Computed values

InGaZnO4 (amorphous, low density, 4.75 g/cm³), 8 O atoms (those within 4 Å of the defect) at an O vacancy holding one H (charge +1; as H on metal; the missing O was bonded to 2 In and 1 Ga; nearest metals Ga at 1.9 Å, In at 2.1 Å, In at 2.5 Å, Ga at 3.3 Å and In at 3.7 Å)
functional: r2SCAN
remark: not checked against measurements; a learned potential made the glass; without the cell's charged background, about 0.2 eV higher per unit of positive charge
mean initial-state O 1s core-level shift (CLS) in binding energy vs. the same atoms without the defect: 0.38 eV

α-cristobalite SiO2(101) with 4.9 F per nm², after replacing 0.6 O per nm² by 2 F each, 1.63 nm² cell
functional: RPBE//r²SCAN+rVV10
change in vacuum level on surface modification, aligned to the potential in the slab interior: 0.04 eV

wurtzite aluminum nitride (P63mc, No. 186), Va_N–O_N pair, charge -1, spin 1/2, about Cs symmetry, nucleus: Al with 4 N at 1.88 to 1.91 Å, 3.44 Å from the atom with the most spin, mean of 2 alike
functional: PBEsol on HSE06 geometries
remark: the sign means little, as η is near 1
aluminum-27 nuclear quadrupole coupling eQV_zz/h: -2.66 MHz

Ru(0001), with a full layer of H in fcc hollows, surface Ru atom (bonded to 2 H and 9 Ru, and to C of the adsorbate; 0.1 Å above the adsorbate-free surface's top heavy atom) beside reacted C2H2 (turned into C2H3 (with H from the slab, on Ru)), coverage 0.99 per nm²
functional: PBEsol ΔSCF on r²SCAN+rVV10 geometries
remark: other products may be lower
Ru 3d5/2 core-level binding energy relative to E_F (calibrated against one experimental peak): 279.98 eV
Ru 3d5/2 BE shift from the substrate signal: -0.01 eV

AlMe2(OiPr) adsorbed on fluorinated β-Ga2O3(010), with 2.9 terminal F and 8.7 bridging F per nm², coverage 0.73 per nm², intact
functional: rev-vdW-DF2//r²SCAN+rVV10
remark: not checked against measurements; counts from the monomer, though the vapour can be largely dimers; the surface is metastable, as it has a lower form; at best metastable, as a reacted form is lower in r2SCAN+rVV10; a bond of the surface opens
adsorbate binding energy E_b (more negative = stronger binding): -2.79 eV

hydrogenated amorphous silicon carbide (SiC:H) with 42% H (modelled as Si40C44H60), reaction Si-Si + NH3 → Si-NH2 + H-Si of one molecule with one Si-Si bond, at one 2.47 Å bond picked for a low transition state, with the attacked Si bonded to 3 C and 1 Si, and the leaving Si to 3 C and 1 Si at angles of 101°, 110° and 119° to the bond, in the product
functional: r²SCAN+rVV10
remark: the glass is a bond-switching model
d(Si_attacked–Si_leaving): 3.58 angstrom
interatomic distance from the attacked Si center to the N of the reacting molecule: 1.71 angstrom
separation between the incoming molecule's N and the transferred H: 2.15 angstrom
internuclear distance r from the migrating H to the leaving-group Si: 1.47 angstrom

reaction Ta(N(CH3)2)2(NH2)* + H* → Ta(N(CH3)2)(NH2)* + HN(CH3)2* on N-terminated ε-TaN(10-11)
functional: rev-vdW-DF2
remark: the saddle is only one stage's, and another may be higher; DFT didn't follow the whole path
Ta–N distance in the transition state, breaking bond: 2.78 angstrom
N–H distance in the transition state, forming bond: 1.05 angstrom
imaginary frequency of the transition state (magnitude, rigid slab): 172 cm-1
q_ads(TS), net Bader charge: 0.21 e
ZPE difference between transition state and initial state: 0.09 eV

amorphous HfO2 with 6.7 OH per nm², bis(cyclopentadienyl)dimethylhafnium adsorbed on a full inhibitor layer of trimethoxy(propyl)silane (bound by Si(nPr)(OMe)3 + H* → SiC5H13O2* + CH4O; 2.5 per nm²), 1.19 nm² cell, gas at 10 Pa
functional: transition-state theory on ωB97M-V//r²SCAN+rVV10
remark: not checked against measurements; one patch of a glass that a learned potential made; with estimated vibrations
lg θ_eq for molecular adsorption at 250 °C, with no reactions considered: -7.2